With rev-vdW-DF2, we obtain for the band of the antisymmetric Si-O stretch of O bonded to two Si (the higher in wavenumber of 2 such; one mode per cell) at the reacting site after the step O-H* + O-SiH3* → (O)2SiH2* + H2 (earlier: SiH3(NiPr2) binds at O-H and loses NiPr2 as HNiPr2) on SiO2 (amorphous, surface OH: 4.1 nm⁻²) (simulation cell of 1.5 nm²) (remark: such values missed their lab check in r2SCAN+rVV10; one small patch, and a learned potential made the glass; the product may have lower forms) a harmonic wavenumber of 1048 cm-1.

Calculations on the reaction O-H* + MoO2Cl2 → O-MoO2Cl* + HCl at a full inhibitor layer of hexafluoroacetylacetone (enol) (bound by Hhfac + OH* → C5HO2F6* + H2O; 2.7 per nm²), less one molecule per cell, on amorphous Al2O3 with 7.2 OH per 100 Å² of surface (10 Pa gas pressure, 1.11 nm² cell) with transition-state theory on ωB97M-V//r2SCAN+rVV10 (remark: not checked against measurements; one patch of a glass that a learned potential made; the slab has a lower form; with estimated vibrations) yield a Arrhenius activation energy of the reaction from the adsorbed state (400 °C) of 0.75 eV, a log10 of the rate constant of the reaction from the adsorbed state in s⁻¹ (400 °C) of 7.6, a log10 of the reverse rate constant in s⁻¹ (400 °C) of 10.6 and a log10 of the reaction probability per collision (400 °C) of -6.6.

Calculations on La replacing Cu at the coherent twin interface with (111) twin plane in copper in Fm-3m with r2SCAN meta-GGA (remark: this method missed its lab check) yield a change in the fault energy per 1% of sites (estimated for a dilute random solution) of -2.8 mJ/m².

Calculations on cyclo[CH(SiCl)CHCHCHCH] adsorbed on Sc/Si-terminated ScSi(010) (axes c < a < b) with rev-vdW-DF2 (remark: the program warned about an electronic state; some starts fell apart, so it may be short-lived) yield a net Bader charge on the adsorbate of -1.66 e, a work function change on adsorption (one adsorbate per 1.16 nm²) of 0.85 eV and a highest harmonic wavenumber of the adsorbate of 3094 cm-1.